Calculated properties

crystal	space group	system	theory	calculated band-gap energy [eV]
CO2	P21/c	-	HSE06	8.56
tetragonal Na2HI	P4/mmm, #123	-	HSE06	3.71
orthorhombic carbon diselenide (CSe2)	Pbcn, #60	-	r2SCAN	2.23
monoclinic C2H12F6N6Ti	C2/m, #12	+1.2% biaxial strain in the (001) plane	HSE06+D3	4.58